Computed values

crystal, system, theory, remark, result
gaseous Sb(SH)2⁻, anion of: bis(sulfanyl)antimony, ωB97M-V//ωB97X-D3(BJ), -, multiplicity of the most stable spin state 1
gaseous Mn(CO)⁺, cation of: carbonylmanganese, ωB97M-V//ωB97X-D3(BJ), -, multiplicity of the most stable spin state 7
gaseous IrMeF⁺, "rearranged, cation of: fluoro(methyl)iridium", ωB97M-V//ωB97X-D3(BJ), -, multiplicity of the most stable spin state 1
gaseous CoCl2(AsH3), -, ωB97M-V//PBE0-D3(BJ), -, multiplicity (2S + 1) of the ground state 4
gaseous MnI(CO)2⁻, anion of: dicarbonyliodomanganese, ωB97M-V//ωB97X-D3(BJ), spin-contaminated, multiplicity of the most stable spin state 4
gaseous MoF(NH2), name: amidofluoromolybdenum, ωB97M-V//ωB97X-D3(BJ), -, multiplicity of the most stable spin state 5
gaseous RuF(CO)2, name: dicarbonylfluororuthenium, ωB97M-V//ωB97X-D3(BJ), -, multiplicity of the most stable spin state 2
gaseous NiOF, name: fluorooxonickel, ωB97M-V//ωB97X-D3(BJ), -, multiplicity of the most stable spin state 4
gaseous GeCl2(OEt)⁺, cation of: dichloro(ethoxo)germanium, ωB97M-V//ωB97X-D3(BJ), -, multiplicity of the most stable spin state 1
gaseous NiOBr⁻, anion of: bromooxonickel, ωB97M-V//ωB97X-D3(BJ), -, multiplicity of the most stable spin state 3
gaseous NbS⁺, cation of: niobium monosulfide, ωB97M-V//ωB97X-D3(BJ), -, multiplicity of the most stable spin state 3
gaseous W(OMe)3⁺, cation of: trimethoxotungsten, ωB97M-V//ωB97X-D3(BJ), -, multiplicity of the most stable spin state 1
gaseous ReS2, name: rhenium disulfide, ωB97M-V//ωB97X-D3(BJ), -, multiplicity of the most stable spin state 4
gaseous Co(CH2CHCH2)(CO)3, -, ωB97M-V//PBE0-D3(BJ), -, multiplicity of the electronic ground state 1
gaseous V(SH)4⁺, cation of: tetrakis(sulfanyl)vanadium, ωB97M-V//ωB97X-D3(BJ), -, multiplicity of the most stable spin state 1
gaseous Cu(N2)⁺, cation of: (dinitrogen)copper, ωB97M-V//ωB97X-D3(BJ), -, multiplicity of the most stable spin state 1
gaseous TaBr2, name: tantalum dibromide, ωB97M-V//ωB97X-D3(BJ), a ground state's spin is unsure, multiplicity of the most stable spin state 4
gaseous MnCl3⁻, anion of: manganese trichloride, ωB97M-V//ωB97X-D3(BJ), -, multiplicity of the most stable spin state 6
gaseous RhCp(CO)(py), py: pyridine, ωB97M-V//PBE0-D3(BJ), -, multiplicity (2S + 1) of the ground state 1
gaseous Ir(CO)(NO)⁺, cation of: carbonyl(nitrosyl)iridium, ωB97M-V//ωB97X-D3(BJ), -, multiplicity of the most stable spin state 2
gaseous Ni(MeCp)⁻, anion of: (methylcyclopentadienyl)nickel, ωB97M-V//ωB97X-D3(BJ), a ground state's spin is unsure, multiplicity of the most stable spin state 3
gaseous NiCl2(NHMe2)⁺, "in loosely held pieces, cation of: dichloro(dimethylamine)nickel", ωB97M-V//ωB97X-D3(BJ), a ground state's spin is unsure, multiplicity of the most stable spin state 4
gaseous ZrCl(OH)2⁻, anion of: chlorodihydroxozirconium, ωB97M-V//ωB97X-D3(BJ), -, multiplicity of the most stable spin state 1
gaseous RuH(CO)3⁻, anion of: tricarbonylhydridoruthenium, ωB97M-V//ωB97X-D3(BJ), -, multiplicity of the most stable spin state 1
gaseous MnCp(CO)2(OH2), -, ωB97M-V//PBE0-D3(BJ), -, multiplicity (2S + 1) of the ground state 1
gaseous OsI4⁻, anion of: osmium tetraiodide, ωB97M-V//ωB97X-D3(BJ), -, multiplicity of the most stable spin state 4
gaseous RuBr3⁺, cation of: ruthenium tribromide, ωB97M-V//ωB97X-D3(BJ), a ground state's spin is unsure, multiplicity of the most stable spin state 3
gaseous RuHBr2, -, ωB97M-V//PBE0-D3(BJ), -, multiplicity (2S + 1) of the ground state 4
gaseous HfOBr⁺, cation of: bromooxohafnium, ωB97M-V//ωB97X-D3(BJ), -, multiplicity of the most stable spin state 1
gaseous Mo(NtBu)2Br⁺, cation of: bromobis(tert-butylimido)molybdenum, ωB97M-V//ωB97X-D3(BJ), -, multiplicity of the most stable spin state 1
gaseous RhCp(PH3), name: (cyclopentadienyl)(phosphine)rhodium, ωB97M-V//ωB97X-D3(BJ), a ground state's spin is unsure, multiplicity of the most stable spin state 3
gaseous Ru(OH)⁺, cation of: hydroxoruthenium, ωB97M-V//ωB97X-D3(BJ), -, multiplicity of the most stable spin state 5